DFT results

InGa2BAs4 (space group Cm, #8), (010) face, 9.8 Å thin film; r²SCAN; electron affinity: 4.21 eV
InScO3 (space group R3m, #160), (11-20) face, 6.8 Å thin film; r²SCAN; electron affinity: 3.44 eV
NiCO5 (space group P1), sheet, 1 layer; HSE06 (remark: doubtful: the run may have ended in a false, metastable or unconverged electronic or spin state); electron affinity: 4.82 eV
CsNa2CuS2 (space group I4/mmm), (100) surface, 4.9 Å film; r²SCAN; electron affinity: 1.40 eV
HgGeSe (space group P3m1, #156), (11-20) face, 7.9 Å thin film; r²SCAN; electron affinity: 3.92 eV
orthorhombic silver indium selenide, (100) face, 7.3 Å thin film; HSE06; electron affinity: 4.30 eV
PbCO2Cl (space group C2/m, #12), (110) face, 8.3 Å thin film; HSE12s; electron affinity: 3.10 eV
ordered Cd0.8Zn0.2Se0.4Te0.6 (space group Imm2, #44), (010) face, 8.8 Å thin film; optB88-vdW; electron affinity: 4.14 eV